1. otherwise H-covered Si(001)-2×1, band of the umbrella of GeH3 bonded to Ge (mixed with the umbrella of GeH3 bonded to Si; one mode per cell) at the reacting site after the step Ge2H6(g) → GeH3* + GeH3* (at neighbouring atoms of two dimers in one row (bare Si and bare Ge)), 2.4 nm² cell: r2SCAN+rVV10 (remark: the product may have lower forms) vibrational frequency in the harmonic approximation 762 cm^-1, harmonic wavenumber after deuteration (H → D) 547 cm^-1
2. α-quartz SiO2 [P3221], interstitial F next to interstitial H, charge 0, C1 symmetry, local vibrational mode: the 3rd highest of 3, mostly of atoms other than the defect's H and F, in a phonon gap: r2SCAN (remark: its lab check passed, but had no case like this) vibrational frequency in the harmonic approximation 914 cm^-1, harmonic mode frequency ω (72-site supercell, Brillouin zone sampled at one point) 893 cm^-1